DFT results

tetragonal MgCd4O5 in No. 82 | DFT-PBEsol | volume: 15.3 Å³/atom